DFT results

In₂Ni₂Ca (No. 12), (110) face, slab thickness = 11.1 Å by PBEsol => WF 4.15 eV
CoNbTe₂ (No. 64), sheet, 2 monolayers by r2SCAN => WF 4.55 eV
V₂Zr (No. 194), (10-10) face, slab thickness = 4.5 Å by HSE12s => WF 3.45 eV
AlFe₄VSi₂ (No. 166), (11-20) face, slab thickness = 3.9 Å by r2SCAN (remark: doubtful) => WF 4.57 eV
Al₂CuCoRu₂ (No. 123), (101) face, slab thickness = 8.3 Å by HSE06 => WF 4.21 eV
Zn₅La₄Ca (No. 123), (101) face, slab thickness = 10.8 Å by BLYP => WF 1.88 eV
Pt₄La₄Sr (No. 87), (100) face, slab thickness = 19.1 Å by HSE06 => WF 2.90 eV
SnAuPd₄ (No. 12), (110) face, slab thickness = 7.1 Å by r2SCAN => WF 4.74 eV
orthorhombic nickel diselenide, (100) face, slab thickness = 4.8 Å by r2SCAN => WF 4.99 eV
Al₂Au₂Sr (No. 139), (100) face, slab thickness = 4.3 Å by v2-sregTM => WF 3.63 eV
Nb₄N₅ (No. 87), (110) face, slab thickness = 4.8 Å by r2SCAN+SOC => WF 3.45 eV
Zn₂MgSrSi₂ (No. 164), (11-20) face, slab thickness = 6.3 Å by WC => WF 4.03 eV